wurtzite ZnO with Mg on 50% of the cation sites, (0001) film at +3% biaxial strain, one quasi-random Zn24Mg24O48 cell
functional: LDA
remark: not checked against measurements
ε<sub>11</sub>^S (static, ⊥ c): 7.19
κ<sub>33</sub> (static, fixed strain): 9.81

nitrogen incorporated in place of oxygen in an amorphous In-Zn-O network (In-to-Zn ratio of 1 to 3), for E<sub>F</sub> at the conduction band minimum and ½N<sub>2</sub> and ½O<sub>2</sub> reservoirs, at the oxygen site formerly bound to zinc at 1.99 and 2.02 Å and indium at 2.13 and 2.30 Å
functional: r²SCAN
remark: a learned potential made the glass; not checked against measurements, and a related check on crystals missed; a single hole may be bound too weakly; one site in one model
E<sub>f</sub> (q = 0): 4.69 eV

Gd,Sc-codoped polar orthorhombic (Pca2_1) ZrO<sub>2</sub> with Gd on 6.25% and Sc on 6.25% of the cation sites and compensating vacancies on 3.12% of the O sites, stress-free, Zr<sub>28</sub>Gd<sub>2</sub>Sc<sub>2</sub>O<sub>62</sub> SQS supercell, one configuration
functional: r²SCAN
remark: not checked against measurements; a more distorted form of the stress-free polar phase is lower
a: 5.285 angstrom
b-axis length: 5.090 angstrom
lattice constant c: 5.139 angstrom

otherwise hydrogen-terminated Si(001) 2x1 surface, reaction C2H4(g) → C2H4* (addition to dangling bonds; one C atom bonds to each site) at the two atoms of one dimer (bare Si and bare Si), 2.36 nm² surface cell
functional: HSE06-D3(BJ)//r2SCAN+rVV10
remark: r2SCAN+rVV10 missed its lab check on barriers
energy barrier measured from the adsorbed state: 0.09 eV
saddle-point energy relative to the separated reactants: -0.60 eV
reverse reaction barrier: 1.87 eV

wurtzite GaN with Y on 41.7% of the cation sites, stress-free, one quasi-random Ga28Y20N48 cell
functional: r2SCAN+rVV10
remark: not checked against measurements
ε<sub>11</sub>^S (static, ⊥ c): 12.17
κ<sub>33</sub> (static, fixed strain): 15.26

the reaction Al(CH3)3Cl* → Al(CH3)3* + Cl* on Al-terminated θ-CuAl2(001)
functional: optB88-vdW//rev-vdW-DF2
remark: this method puts whole depositions too far uphill
reaction energy with each species adsorbed separately: -0.13 eV

Si2N2O (space group Cmc21), vacancy of O next to interstitial H, charge -1, C1 symmetry, local vibrational mode: the highest of 2, mainly a stretch of Si-H
functional: RPBE at r2SCAN's lattice
harmonic frequency ω: 1875 cm^-1

amorphous InGaO_x (In/Ga = 1/2), O atom (neighbours Ga at 1.86 Å (which has 5 O), Ga at 1.90 Å (5 O), In at 2.12 Å (4 O); 3.18 Å from the defect) at an O vacancy (charge +1; the missing O was bonded to 1 In and 3 Ga; nearest metals In at 2.0 Å, Ga at 2.1 Å, Ga at 2.2 Å, Ga at 2.4 Å and Ga at 3.1 Å)
functional: HSE06 on r2SCAN geometries
remark: a learned potential made the glass; this form is never the stable one in HSE06
s contribution to the local spin moment in the PAW sphere: 0.010 electrons
atomic p spin population (PAW sphere): 0.063 electrons

wurtzite zinc(II) oxide (space group P6<sub>3</sub>mc), Cd at the Zn position (Cd<sub>Zn</sub>)
functional: r²SCAN
Bader charge on Cd for defect charge state q = 0: 1.21 e

surface reaction cyclo[CH<sub>2</sub>CH<sub>2</sub>CH<sub>2</sub>CH<sub>2</sub>CH<sub>2</sub>](ads) → cyclo[CH<sub>2</sub>CH<sub>2</sub>CH<sub>2</sub>CH<sub>2</sub>CH](ads) + H(ads) on Ir(111)
functional: RPBE//rev-vdW-DF2
E<sub>TS</sub> − E(gas-phase reactant): 1.16 eV

freestanding ZrO<sub>2</sub> membrane with (110) faces and 6 cation layers, derived from the tetragonal P42/nmc polymorph, indexing cell 3.6 Å × 3.6 Å × 5.2 Å, HF uptake of 1 per 26 Å² per side
functional: HSE06 on r2SCAN+rVV10 geometries
remark: not checked against measurements
E(parent bulk) − E(monoclinic P21/c bulk): 95.3 meV per cation

amorphous Ga2O3, Ga atom (neighbours O at 1.84, 1.85, 1.89 and 1.91 Å; nearest metal Ga at 3.11 Å; 3.72 Å from the defect) at an O vacancy holding one H (charge 0; as H on metal; the missing O was bonded to 3 Ga; nearest metals Ga at 1.8 Å, Ga at 2.2 Å, Ga at 2.2 Å, Ga at 3.0 Å and Ga at 3.2 Å)
functional: LAK on r2SCAN geometries
remark: a learned potential made the glass; this form is never the stable one in HSE06
s contribution to the local spin moment in the PAW sphere: 0.002 electrons
atomic p spin population (PAW sphere): 0.000 electrons
d spin density integrated over the atom's PAW sphere: 0.001 electrons

an isolated pair of neutral Cr and Kr atoms, lowest electronic state found, relative to the separate atoms
functional: scalar-relativistic Hartree-Fock
remark: not checked against measurements
interaction energy at a separation of 0.6 Å: 831.6 eV
interaction energy at a separation of 0.7 Å: 507.1 eV
interaction energy at a separation of 0.8 Å: 315.7 eV
interaction energy at a separation of 0.9 Å: 199.6 eV
interaction energy at a separation of 1 Å: 129.8 eV
interaction energy at a separation of 1.1 Å: 86.58 eV

InGaZnO<sub>4</sub> in the amorphous state, O atom (bonded to 1 In and 2 Ga; 3.89 Å from the defect) at interstitial H (charge -1; as a hydroxyl; nearest metals Zn at 2.3 Å, Ga at 2.3 Å, Ga at 2.5 Å, Ga at 2.6 Å and Zn at 2.9 Å)
functional: LAK on r2SCAN geometries
remark: such values missed their lab check; a learned potential made the glass; it may ionize in a larger cell; metals trap two of the electrons, and in HSE06 such forms are almost never as stable as charge +1
electric quadrupole coupling constant C_Q of the O-17 nucleus: 4.36 MHz

Ge(111) surface covered with adsorbed chlorine, reaction PH3(g) + Cl* → PH2* + HCl(g) (exchange with a surface group; the two bonds swap partners) at a surface Ge atom, 1.25 nm² surface cell
functional: HSE06-D3(BJ)//r2SCAN+rVV10
remark: not checked against measurements; a higher saddle may lie on the way; the saddle covers only a later part of the step
energy barrier measured from the adsorbed state: 1.31 eV
saddle-point energy relative to the separated reactants: 1.15 eV
reverse reaction barrier relative to the adsorbed product state: 1.35 eV
E<sub>a</sub>,overall incl. desorption (largest energy increase from any state to a later one): 1.31 eV

PdAl (space group P213), interstitial O
functional: r²SCAN
point-defect relaxation volume from a 216-site supercell calculation: 11.2 Å^3
separation between the defect atom and its nearest Al neighbour: 1.83 angstrom
net atomic charge of the O defect atom from Bader analysis: -1.70 e

isolated neutral Tc–Pd diatomic system, energetically most favorable electronic state identified
functional: scalar-relativistic r2SCAN
E<sub>HOMO</sub> at R = 0.3 Å: -3.77 eV
E<sub>HOMO</sub> at R = 0.35 Å: -4.86 eV
E<sub>HOMO</sub> at R = 0.4 Å: -4.15 eV
E<sub>HOMO</sub> at R = 0.45 Å: -3.96 eV
E<sub>HOMO</sub> at R = 0.5 Å: -4.95 eV
E<sub>HOMO</sub> at R = 0.6 Å: -4.51 eV

InP (space group F-43m), slip by 1/6[11-2] on (111), in the glide set, with 2×10²⁰ free holes per cm³
functional: r²SCAN
Burgers vector magnitude of the slip: 2.412 angstrom

ordered Hf<sub>0.5</sub>Zr<sub>0.5</sub>O<sub>2</sub> (space group Cmmm), Au at the Hf position (Au<sub>Hf</sub>), using elemental reference phases for the atomic chemical potentials
functional: rev-vdW-DF2 with HSE06 band edges
remark: not checked against measurements
defect formation energy E^f for a mid-gap Fermi level: 11.08 eV
most stable charge state with the Fermi level at midgap: -1 e

amorphous Ga-Zn oxide (Ga:Zn = 1:1), O atom (bonded to 2 Ga and 1 Zn; 3.23 Å from the defect) at an O vacancy (charge 0; the missing O was bonded to 1 Ga and 3 Zn; nearest metals Zn at 1.5 Å, Ga at 1.7 Å, Zn at 1.8 Å, Zn at 2.5 Å and Ga at 3.3 Å)
functional: r²SCAN
remark: such values missed their lab check; a learned potential made the glass
electric quadrupole coupling constant C_Q of the O-17 nucleus: 5.23 MHz
asymmetry parameter η of the electric field gradient tensor: 0.24

[TiCl<sub>2</sub>(H<sub>2</sub>O)<sub>4</sub>]⁺ cation in water, octahedral, S = 1/2
functional: B3LYP-D4/C-PCM with 12 explicit outer waters
mean distance from titanium to the coordinated chlorine atoms: 2.389 angstrom
Ti–water bond distance (avg.): 2.105 angstrom
number of H-bonds donated to outer-shell waters: 8
H-bond count with outer waters (solute as acceptor): 3

palladium monosilicide (space group Pnma), vacancy-mediated Si self-diffusion jump, 3.45 Å hop along (0, -1, 0) in fractional coordinates
functional: RPBE
remark: not checked against measurements; the jump passes through an intermediate minimum
saddle-point energy relative to the initial state: 0.82 eV

reaction Ta(N(CH3)2)2* → Ta(CH3NCH2)(N(CH3)2)* + H* on Al-terminated Al3Ta(110)
functional: harmonic transition-state theory on RPBE//rev-vdW-DF2
remark: the barrier may be too low, as DFT didn't follow the whole path
log10(k<sub>1</sub>/s⁻¹), forward step, T = 200 °C: 9.7
log10(k<sub>1</sub>/s⁻¹), forward step, T = 300 °C: 10.2
log10(k<sub>1</sub>/s⁻¹), forward step, T = 400 °C: 10.5
log10 of the backward rate constant in site⁻¹ s⁻¹ at 300 °C and unit coverages: 9.6

non-crystalline Al<sub>2</sub>O<sub>3</sub> with an areal fluorine density of 7.2 atoms nm⁻², reaction F* + RuO4 → RuO4F* (bound by one of its O in the place of that F), 1.11 nm² supercell, gas pressure 10 Pa
functional: transition-state theory on optB88-vdW//r2SCAN+rVV10
remark: r2SCAN+rVV10 missed its lab check on sticking probabilities; one patch of a glass that a learned potential made; the slab has a lower form
Arrhenius activation energy of the surface reaction starting from the adsorbed state at 250 °C: 1.04 eV
log k (base 10, k in s⁻¹) for the surface reaction from the adsorbed state at 250 °C: 2.1
log k<sub>b</sub> (base 10, backward reaction, s⁻¹) at 250 °C: 10.0
log10 of the site-normalized forward reaction rate in s⁻¹ at 250 °C, treating the reaction as irreversible: -2.1